First-principles data

We ran PET-OMat-S (machine-learned potential) on Y2Pd2CdHgGe4 (space group C222) (remark: doubtful: the cell and its end members may not have kept one structure) and found that its energy relative to the composition-weighted average of YPdCdGe₂ and YPdHgGe₂ in their I-4m2 forms is 1.060 meV atom⁻¹.